First-principles data

Task: estimate the rev-vdW-DF2 result for Mo(C$_{6}$H$_{6}$)(CO)$_{3}$ on O-precovered Mo(110) (9.1 O/nm²) (slab cell with a surface area of 1.75 nm²).
Answer: shortest bond from adsorbate Mo to surface Mo 2.82 Å, shortest bond from adsorbate C to surface Mo 2.18 Å, shortest bond from adsorbate O to surface Mo 2.14 Å, longest Mo-C bond length within the adsorbate 2.39 Å, longest C-C bond length within the adsorbate 1.42 Å and longest C-O bond length within the adsorbate 1.35 Å